Calculations on electrons in 2H-YCuO2 [P63/mmc] with HSE06 + SOC yield a Seebeck coefficient at 600 K (doping 1e+18 per cm³) of -660 μV/K, a Seebeck coefficient at 600 K (doping 1e+19 per cm³) of -462 μV/K, a Seebeck coefficient at 600 K (doping 1e+20 per cm³) of -268 μV/K and a Seebeck coefficient at 600 K (doping 1e+21 per cm³) of -107 μV/K.
Calculations on KGdS2 [R-3m] (at 600 K) with r²SCAN+rVV10 yield a median free path (heat carriers) of 11 nm, a median speed (heat carriers) of 2.3 km/s and a median lifetime (heat carriers) of 5.2 ps.